Computed values

Compound, Space group, Functional, Surface energy σ [J m⁻²]
trigonal SrTh₂H₆(0001) surface, P3̄m1, r2SCAN, 0.8